First-principles data

Crystal  Symmetry  Functional  Remark  Potential of zero charge in RPBE [V]  Double layer's capacitance in RPBE [μF/cm²]
ε-NiIn  P6/mmm  RPBE  on (0001)  -0.49  17.8
Pt5Au3Al  C2/m  RPBE  on (001)  0.46  13.7
Co8Ge  Pmmn  RPBE  on (001)  -0.49  18.6
KNi9Ge4  I4/mcm  RPBE  on (110)  -1.23  14.3